Computed values

compound	space group	theory	result
barium strontium copper oxide BaSrCu₂O₃	#2	HSE	calculated E_g 3.42 eV
La₃Rh₉B₂Ge	#164	SCAN	near-Fermi-level density of states (DOS, window half-width ≈ 0.4 eV) 0.538 states/eV per atom